Task: estimate the GGA-PBEsol result for CsKPdCl₄ (space group Imma).
Answer: energy of mixing from Cs2PdCl4 and K2PdCl4 in the P4/mmm structure 8.134 meV/atom